First-principles data

YSc3Te6 (space group P21/m)
functional: r²SCAN+rVV10
electrons per atom (filled shells, Y 4d): 1.9
electrons per atom (filled shells, Sc 3d): 1.7
band centre from the valence band top (filled shells, Sc 3d): -2.54 eV
electrons per atom (filled shells, Te 5s): 1.8
band centre from the valence band top (filled shells, Te 5s): -11.15 eV
electrons per atom (filled shells, Te 5p): 4.6

CsKPaCl6 (space group P-31c)
functional: r²SCAN+rVV10
electrons per atom (filled shells, Cs 5p): 6.0
band centre from the valence band top (filled shells, Cs 5p): -8.79 eV
electrons per atom (filled shells, K 3p): 6.0
band centre from the valence band top (filled shells, K 3p): -14.35 eV
electrons per atom (filled shells, Pa 6d): 2.2
electrons per atom (filled shells, Pa 5f): 1.8

La₂Ru₂Al₃ (space group C2/m)
functional: DFT (r2SCAN)
electrons per atom (filled shells, Al 3p): 2.0
band centre from the Fermi level (filled shells, Al 3p): -2.82 eV

Rb₃Cd₂Br₃Cl₄ (space group Immm)
functional: r²SCAN+rVV10
electrons per atom (filled shells, Rb 4p): 6.0
band centre from the valence band top (filled shells, Rb 4p): -9.17 eV
electrons per atom (filled shells, Cd 4d): 10
band centre from the valence band top (filled shells, Cd 4d): -7.02 eV
electrons per atom (filled shells, Br 4p): 5.7
band centre from the valence band top (filled shells, Br 4p): -1.17 eV

TaNb₄V (space group P4/mmm)
functional: DFT (r2SCAN)
electrons per atom (filled shells, Ta 5d): 3.9
band centre from the Fermi level (filled shells, Ta 5d): -1.70 eV
electrons per atom (filled shells, Nb 4d): 4.3
band centre from the Fermi level (filled shells, Nb 4d): -1.77 eV
electrons per atom (filled shells, V 3d): 3.8
band centre from the Fermi level (filled shells, V 3d): -1.57 eV

La₂Sc₂As₂O (space group I4/mmm)
functional: DFT (r2SCAN)
electrons per atom (filled shells, La 5d): 2.3
band centre from the Fermi level (filled shells, La 5d): -1.99 eV
electrons per atom (filled shells, La 4f): 0.1
band centre from the Fermi level (filled shells, La 4f): -2.14 eV
electrons per atom (filled shells, Sc 3d): 1.7
band centre from the Fermi level (filled shells, Sc 3d): -2.93 eV

NdBi2O4Br (space group P4/mmm)
functional: DFT (r2SCAN)
electrons per atom (filled shells, Nd 5d): 1.1
band centre from the valence band top (filled shells, Nd 5d): -2.78 eV
electrons per atom (filled shells, Bi 6s): 1.8
band centre from the valence band top (filled shells, Bi 6s): -8.36 eV
electrons per atom (filled shells, Bi 6p): 1.4
band centre from the valence band top (filled shells, Bi 6p): -3.33 eV

SrSF (space group Cmce)
functional: DFT (r2SCAN)
electrons per atom (filled shells, S 3p): 4.7
band centre from the valence band top (filled shells, S 3p): -3.11 eV
electrons per atom (filled shells, F 2p): 5.8
band centre from the valence band top (filled shells, F 2p): -5.94 eV

half-Heusler ZrCoSb (space group F4̄3m)
functional: DFT (r2SCAN)
electrons per atom (filled shells, Zr 4d): 3.2
band centre from the valence band top (filled shells, Zr 4d): -1.90 eV
electrons per atom (filled shells, Co 3d): 8.1
band centre from the valence band top (filled shells, Co 3d): -1.10 eV
electrons per atom (filled shells, Sb 5s): 1.5
band centre from the valence band top (filled shells, Sb 5s): -9.82 eV

NbVWMo (space group F4̄3m)
functional: DFT (r2SCAN)
electrons per atom (filled shells, Mo 4d): 5.3
band centre from the Fermi level (filled shells, Mo 4d): -2.34 eV

C10H16BrN2S4Sb (space group P-1)
functional: r²SCAN+rVV10
electrons per atom (filled shells, Br 4p): 5.6
band centre from the valence band top (filled shells, Br 4p): -0.95 eV

EuMoO₄Cl (space group P1̄)
functional: DFT (r2SCAN)
electrons per atom (filled shells, O 2p): 4.7
band centre from the valence band top (filled shells, O 2p): -2.57 eV
electrons per atom (filled shells, Cl 3p): 5.4
band centre from the valence band top (filled shells, Cl 3p): -0.99 eV

BaSrW₂O₈ (space group I4̄m2)
functional: DFT (r2SCAN)
electrons per atom (filled shells, Ba 5p): 5.9
band centre from the valence band top (filled shells, Ba 5p): -9.13 eV
electrons per atom (filled shells, W 5d): 3.2
band centre from the valence band top (filled shells, W 5d): -3.05 eV
electrons per atom (filled shells, O 2p): 4.9
band centre from the valence band top (filled shells, O 2p): -1.51 eV

PdRuF₆ (space group P3̄1c)
functional: DFT (r2SCAN)
electrons per atom (filled shells, Pd 4d): 8.3
band centre from the valence band top (filled shells, Pd 4d): -2.38 eV
electrons per atom (filled shells, Ru 4d): 5.6
band centre from the valence band top (filled shells, Ru 4d): -4.07 eV
electrons per atom (filled shells, F 2p): 5.5
band centre from the valence band top (filled shells, F 2p): -5.02 eV

Ag₈Zn₄In (space group C2/m)
functional: DFT (r2SCAN)
electrons per atom (filled shells, Ag 4d): 9.9
band centre from the Fermi level (filled shells, Ag 4d): -5.17 eV
electrons per atom (filled shells, Zn 3d): 10
band centre from the Fermi level (filled shells, Zn 3d): -7.76 eV
electrons per atom (filled shells, In 5s): 1.5
band centre from the Fermi level (filled shells, In 5s): -6.08 eV

Ba₂Mg₆Zn₃ (space group P6̄2m)
functional: DFT (r2SCAN)
electrons per atom (filled shells, Ba 5p): 6.0
band centre from the Fermi level (filled shells, Ba 5p): -13.81 eV
electrons per atom (filled shells, Zn 3d): 10
band centre from the Fermi level (filled shells, Zn 3d): -7.25 eV

CsRbRuO₄ (space group P2₁/m)
functional: DFT (r2SCAN)
electrons per atom (filled shells, Cs 5p): 5.9
band centre from the valence band top (filled shells, Cs 5p): -8.17 eV
electrons per atom (filled shells, Rb 4p): 6.0
band centre from the valence band top (filled shells, Rb 4p): -10.63 eV
electrons per atom (filled shells, Ru 4d): 5.5
band centre from the valence band top (filled shells, Ru 4d): -5.64 eV

Rb₄Ce₃USe₈ (space group R3̄m)
functional: r²SCAN+rVV10
electrons per atom (filled shells, Rb 4p): 6.0
band centre from the valence band top (filled shells, Rb 4p): -12.14 eV
electrons per atom (filled shells, Ce 5d): 1.7
electrons per atom (filled shells, Ce 4f): 1.2
band centre from the valence band top (filled shells, Ce 4f): -0.68 eV
electrons per atom (filled shells, U 6d): 1.9

Ba2SrTeO6 (space group R-3)
functional: DFT (r2SCAN)
electrons per atom (filled shells, O 2p): 5.2
band centre from the valence band top (filled shells, O 2p): -1.62 eV

IrTe₂Cl (space group R3m)
functional: r²SCAN+rVV10
electrons per atom (filled shells, Ir 5d): 8.0
band centre from the valence band top (filled shells, Ir 5d): -2.98 eV
electrons per atom (filled shells, Te 5s): 1.8
band centre from the valence band top (filled shells, Te 5s): -11.65 eV
electrons per atom (filled shells, Te 5p): 3.9
band centre from the valence band top (filled shells, Te 5p): -3.74 eV

La12Cu10O31 (space group C2)
functional: DFT (r2SCAN)
electrons per atom (filled shells, O 2p): 4.8
band centre from the Fermi level (filled shells, O 2p): -2.83 eV

C₈H₉CuF₈N₄Sb (space group P4/nmm)
functional: r²SCAN+rVV10
electrons per atom (filled shells, Cu 3d): 9.3
band centre from the valence band top (filled shells, Cu 3d): -2.15 eV
electrons per atom (filled shells, Sb 5s): 0.6
band centre from the valence band top (filled shells, Sb 5s): -9.91 eV
electrons per atom (filled shells, Sb 5p): 0.8
band centre from the valence band top (filled shells, Sb 5p): -6.76 eV

Zr₃Ta₂Ga₃ (space group P6₃/mcm)
functional: DFT (r2SCAN)
electrons per atom (filled shells, Ga 4p): 2.5
band centre from the Fermi level (filled shells, Ga 4p): -2.15 eV

BaAg₂SiTe₃S (space group Cm)
functional: r²SCAN+rVV10
electrons per atom (filled shells, Ag 4d): 9.9
band centre from the valence band top (filled shells, Ag 4d): -4.30 eV
electrons per atom (filled shells, Ba 5p): 6.0
band centre from the valence band top (filled shells, Ba 5p): -13.94 eV
electrons per atom (filled shells, Si 3p): 2.4
electrons per atom (filled shells, Te 5s): 1.8

KNaSi₂O₅ (space group P2₁/c)
functional: DFT (r2SCAN)
electrons per atom (filled shells, K 3p): 6.0
band centre from the valence band top (filled shells, K 3p): -11.38 eV
electrons per atom (filled shells, Si 3p): 0.9
band centre from the valence band top (filled shells, Si 3p): -4.52 eV
electrons per atom (filled shells, O 2p): 5.2
band centre from the valence band top (filled shells, O 2p): -2.52 eV

SrGaWO₅ (space group C2/c)
functional: r²SCAN+U
electrons per atom (filled shells, O 2p): 5.0
band centre from the valence band top (filled shells, O 2p): -4.47 eV

Fe2CrO5 (space group Cmcm)
functional: r²SCAN+U
electrons per atom (filled shells, Fe 3d): 5.6
band centre from the valence band top (filled shells, Fe 3d): -5.69 eV
electrons per atom (filled shells, Cr 3d): 3.9
band centre from the valence band top (filled shells, Cr 3d): -3.16 eV
electrons per atom (filled shells, O 2p): 5.1
band centre from the valence band top (filled shells, O 2p): -3.20 eV

LiCuNpS₃ (space group Cmcm)
functional: DFT (r2SCAN)
electrons per atom (filled shells, Cu 3d): 9.6
band centre from the valence band top (filled shells, Cu 3d): -2.10 eV
electrons per atom (filled shells, Np 6d): 2.4
electrons per atom (filled shells, Np 5f): 4.0
band centre from the valence band top (filled shells, Np 5f): -0.72 eV
electrons per atom (filled shells, S 3p): 4.7

Ra₂SnO₄ (space group I4/mmm)
functional: DFT (r2SCAN)
electrons per atom (filled shells, Sn 5s): 0.7
band centre from the valence band top (filled shells, Sn 5s): -6.09 eV
electrons per atom (filled shells, Sn 5p): 0.9
band centre from the valence band top (filled shells, Sn 5p): -3.45 eV
electrons per atom (filled shells, O 2p): 5.3
band centre from the valence band top (filled shells, O 2p): -1.38 eV

sodium acid fluoride (space group R3̄m)
functional: DFT (r2SCAN)
electrons per atom (filled shells, H 1s): 0.3
band centre from the valence band top (filled shells, H 1s): -4.67 eV
electrons per atom (filled shells, F 2p): 5.7
band centre from the valence band top (filled shells, F 2p): -0.89 eV

NaPbIn₂Br₆ (space group R3)
functional: r²SCAN+rVV10
electrons per atom (filled shells, Br 4p): 5.4
band centre from the valence band top (filled shells, Br 4p): -3.54 eV

Ti₅Ta₂Nb₅ (space group C2/m)
functional: DFT (r2SCAN)
electrons per atom (filled shells, Ti 3d): 2.8
band centre from the Fermi level (filled shells, Ti 3d): -1.25 eV
electrons per atom (filled shells, Ta 5d): 4.1
band centre from the Fermi level (filled shells, Ta 5d): -1.65 eV
electrons per atom (filled shells, Nb 4d): 4.4
band centre from the Fermi level (filled shells, Nb 4d): -1.55 eV